Calculated properties

When dissolved Cr in CoSi2 [Fm-3m] (rich limits set by the pure elements or spontaneous vacancies, ignoring other compounds) is calculated with optB86b-vdW on r2SCAN geometries (remark: the same calculation in r2SCAN missed its lab check; this route is in doubt), the equilibrium activation energy of diffusion by Co vacancies, from its most stable site (Co-rich) is 6.22 eV and the equilibrium activation energy of diffusion by Co vacancies, from its most stable site (Si-rich) is 3.54 eV.